Simulation summary

Q: What does GGA-PBEsol give for Ni4 W1 [I4/m, #87]?
A: The electron-phonon resistivity at 300 K is 26.6 μΩ cm.

Q: What does r²SCAN give for Ca3 Cu5 Si5 Y6 [Amm2, #38]?
A: The ΔHf is -0.54 eV per atom.

Task: estimate the r²SCAN result for B2 C1 Rh2 Sc1 [I4/mmm, #139].
Answer: magnetic moment 0.00 μB per atom

Task: estimate the GGA-PBEsol result for Ca3CuCd5 [P-3m1] (wavelength: 300, thickness: 10).
Answer: minimum ħω_p over polarizations 5.19 eV and median-to-maximum ratio of the plasma frequencies along the three principal axes 1

Task: estimate the r²SCAN result for Mg2 Na1 Sn2 [P-3m1, #164].
Answer: ΔHf -0.06 eV per atom

Q: What does r²SCAN give for LiAu3 [Pm-3m]?
A: The electron-phonon resistivity at 300 K is 8.2 μΩ cm.

Q: What does a calculation of masses (PBEsol's bands fitted to HSE06's, with spin-orbit coupling) give for CuInGeSe4 [I-4] (carriers: holes)?
A: The assured hole complexity factor calculated with the HSE06 hybrid functional is 1.3 and the minimum same-k energy spacing between the topmost valence band and the next near the valence band maximum in HSE06 is 0.00 eV.

Q: What does r2SCAN+rVV10 give for ordered Cs0.6Rb0.2K0.2I [R3m, #160]?
A: The ΔHf is -1.74 eV per atom.